Q: What does DFT-r2SCAN give for tetragonal Pd$_6$VHf (space group P4/mmm, no. 123)?
A: The absorption cross section per particle volume (C$_{abs}$/V) for a small sphere immersed in water, 400 to 700 nm is 7.8 μm²/μm³ and the absorption cross section per particle volume (C$_{abs}$/V) for a small sphere immersed in water, 700 to 1350 nm is 2.7 μm²/μm³.

Q: What does DFT-r2SCAN give for Sc8CS3 (space group R-3m)?
A: The absorption cross section per particle volume (C$_{abs}$/V) for a small sphere immersed in water, 400 to 700 nm is 23 μm²/μm³ and the absorption cross section per particle volume (C$_{abs}$/V) for a small sphere immersed in water, 700 to 1350 nm is 8.5 μm²/μm³.

Task: estimate the DFT-r2SCAN result for Ca12Rh5 (space group I4/m).
Answer: absorption cross section per particle volume (C$_{abs}$/V) for a small sphere immersed in water, 400 to 700 nm 25 μm²/μm³ and absorption cross section per particle volume (C$_{abs}$/V) for a small sphere immersed in water, 700 to 1350 nm 6.1 μm²/μm³

Task: estimate the DFT-r2SCAN result for h-zirconium ruthenium phosphide (space group P$\bar{6}$2m, no. 189).
Answer: absorption cross section per particle volume (C$_{abs}$/V) for a small sphere immersed in water, 400 to 700 nm 10 μm²/μm³ and absorption cross section per particle volume (C$_{abs}$/V) for a small sphere immersed in water, 700 to 1350 nm 4.3 μm²/μm³

Task: estimate the r2SCAN+rVV10 result for rhombohedral MgY$_2$Se (space group R$\bar{3}$m, no. 166).
Answer: absorption cross section per particle volume (C$_{abs}$/V) for a small sphere immersed in water, 400 to 700 nm 22 μm²/μm³ and absorption cross section per particle volume (C$_{abs}$/V) for a small sphere immersed in water, 700 to 1350 nm 9.0 μm²/μm³

Q: What does DFT-r2SCAN give for tetragonal ZnCuZr$_4$ (space group I422, no. 97)?
A: The absorption cross section per particle volume (C$_{abs}$/V) for a small sphere immersed in water, 400 to 700 nm is 17 μm²/μm³ and the absorption cross section per particle volume (C$_{abs}$/V) for a small sphere immersed in water, 700 to 1350 nm is 3.7 μm²/μm³.

Task: estimate the DFT-r2SCAN result for orthorhombic YCe$_3$N$_4$ (space group Cmmm, no. 65).
Answer: absorption cross section per particle volume (C$_{abs}$/V) for a small sphere immersed in water, 400 to 700 nm 13 μm²/μm³ and absorption cross section per particle volume (C$_{abs}$/V) for a small sphere immersed in water, 700 to 1350 nm 13 μm²/μm³

Q: What does DFT-r2SCAN give for monoclinic PdBiSr$_2$O$_6$ (space group P2$_1$/c, no. 14)?
A: The absorption cross section per particle volume (C$_{abs}$/V) for a small sphere immersed in water, 400 to 700 nm is 18 μm²/μm³ and the absorption cross section per particle volume (C$_{abs}$/V) for a small sphere immersed in water, 700 to 1350 nm is 7.8 μm²/μm³.

Q: What does DFT-r2SCAN give for orthorhombic WThB$_4$ (space group Cmmm, no. 65)?
A: The absorption cross section per particle volume (C$_{abs}$/V) for a small sphere immersed in water, 400 to 700 nm is 11 μm²/μm³ and the absorption cross section per particle volume (C$_{abs}$/V) for a small sphere immersed in water, 700 to 1350 nm is 5.3 μm²/μm³.

Task: estimate the DFT-r2SCAN result for tetragonal SnPd$_2$LaAs (space group P4/nmm, no. 129).
Answer: absorption cross section per particle volume (C$_{abs}$/V) for a small sphere immersed in water, 400 to 700 nm 21 μm²/μm³ and absorption cross section per particle volume (C$_{abs}$/V) for a small sphere immersed in water, 700 to 1350 nm 7.1 μm²/μm³

Q: What does r2SCAN+rVV10 give for monoclinic Bi$_2$Sc$_6$Sb$_3$Te (space group C2/m, no. 12)?
A: The absorption cross section per particle volume (C$_{abs}$/V) for a small sphere immersed in water, 400 to 700 nm is 12 μm²/μm³ and the absorption cross section per particle volume (C$_{abs}$/V) for a small sphere immersed in water, 700 to 1350 nm is 5.1 μm²/μm³.

Task: estimate the DFT-r2SCAN result for Zr2Mn (space group P-3m1).
Answer: absorption cross section per particle volume (C$_{abs}$/V) for a small sphere immersed in water, 400 to 700 nm 14 μm²/μm³ and absorption cross section per particle volume (C$_{abs}$/V) for a small sphere immersed in water, 700 to 1350 nm 4.0 μm²/μm³

Task: estimate the DFT-r2SCAN result for cubic Ru$_2$VHf (space group Fm$\bar{3}$m, no. 225).
Answer: absorption cross section per particle volume (C$_{abs}$/V) for a small sphere immersed in water, 400 to 700 nm 8.0 μm²/μm³ and absorption cross section per particle volume (C$_{abs}$/V) for a small sphere immersed in water, 700 to 1350 nm 3.4 μm²/μm³

Q: What does DFT-r2SCAN give for Ga6Al (space group P4/nbm)?
A: The absorption cross section per particle volume (C$_{abs}$/V) for a small sphere immersed in water, 400 to 700 nm is 4.3 μm²/μm³ and the absorption cross section per particle volume (C$_{abs}$/V) for a small sphere immersed in water, 700 to 1350 nm is 1.5 μm²/μm³.

Task: estimate the DFT-r2SCAN result for hexagonal Au$_4$Zr$_3$Ge$_2$ (space group P$\bar{6}$2m, no. 189).
Answer: absorption cross section per particle volume (C$_{abs}$/V) for a small sphere immersed in water, 400 to 700 nm 10 μm²/μm³ and absorption cross section per particle volume (C$_{abs}$/V) for a small sphere immersed in water, 700 to 1350 nm 4.7 μm²/μm³

Task: estimate the DFT-r2SCAN result for rhombohedral Ga$_3$Zn$_2$Ag$_6$ (space group R$\bar{3}$m, no. 166).
Answer: absorption cross section per particle volume (C$_{abs}$/V) for a small sphere immersed in water, 400 to 700 nm 9.4 μm²/μm³ and absorption cross section per particle volume (C$_{abs}$/V) for a small sphere immersed in water, 700 to 1350 nm 1.6 μm²/μm³

Q: What does DFT-r2SCAN give for tetragonal Ga$_2$Fe$_2$CaC (space group P4/mmm, no. 123)?
A: The absorption cross section per particle volume (C$_{abs}$/V) for a small sphere immersed in water, 400 to 700 nm is 15 μm²/μm³ and the absorption cross section per particle volume (C$_{abs}$/V) for a small sphere immersed in water, 700 to 1350 nm is 7.1 μm²/μm³.

Task: estimate the DFT-r2SCAN result for orthorhombic Ir$_2$Ta (space group Cmmm, no. 65).
Answer: absorption cross section per particle volume (C$_{abs}$/V) for a small sphere immersed in water, 400 to 700 nm 6.9 μm²/μm³ and absorption cross section per particle volume (C$_{abs}$/V) for a small sphere immersed in water, 700 to 1350 nm 3.0 μm²/μm³

Q: What does DFT-r2SCAN give for hexagonal NiCo (space group P$\bar{6}$m2, no. 187)?
A: The absorption cross section per particle volume (C$_{abs}$/V) for a small sphere immersed in water, 400 to 700 nm is 11 μm²/μm³ and the absorption cross section per particle volume (C$_{abs}$/V) for a small sphere immersed in water, 700 to 1350 nm is 3.7 μm²/μm³.

Q: What does r2SCAN+rVV10 give for trigonal TiTeS (space group P3m1, no. 156)?
A: The absorption cross section per particle volume (C$_{abs}$/V) for a small sphere immersed in water, 400 to 700 nm is 17 μm²/μm³ and the absorption cross section per particle volume (C$_{abs}$/V) for a small sphere immersed in water, 700 to 1350 nm is 5.2 μm²/μm³.

Task: estimate the DFT-r2SCAN result for NdMgSi2 (space group I41/amd).
Answer: absorption cross section per particle volume (C$_{abs}$/V) for a small sphere immersed in water, 400 to 700 nm 13 μm²/μm³ and absorption cross section per particle volume (C$_{abs}$/V) for a small sphere immersed in water, 700 to 1350 nm 5.3 μm²/μm³

Task: estimate the DFT-r2SCAN result for cubic V$_3$Ti$_3$N (space group Fd$\bar{3}$m, no. 227).
Answer: absorption cross section per particle volume (C$_{abs}$/V) for a small sphere immersed in water, 400 to 700 nm 12 μm²/μm³ and absorption cross section per particle volume (C$_{abs}$/V) for a small sphere immersed in water, 700 to 1350 nm 4.4 μm²/μm³

Q: What does DFT-r2SCAN give for orthorhombic PtRuNiTi (space group Pmmm, no. 47)?
A: The absorption cross section per particle volume (C$_{abs}$/V) for a small sphere immersed in water, 400 to 700 nm is 7.2 μm²/μm³ and the absorption cross section per particle volume (C$_{abs}$/V) for a small sphere immersed in water, 700 to 1350 nm is 2.9 μm²/μm³.

Q: What does DFT-r2SCAN give for tetragonal PdZrMgSc (space group P4mm, no. 99)?
A: The absorption cross section per particle volume (C$_{abs}$/V) for a small sphere immersed in water, 400 to 700 nm is 18 μm²/μm³ and the absorption cross section per particle volume (C$_{abs}$/V) for a small sphere immersed in water, 700 to 1350 nm is 3.9 μm²/μm³.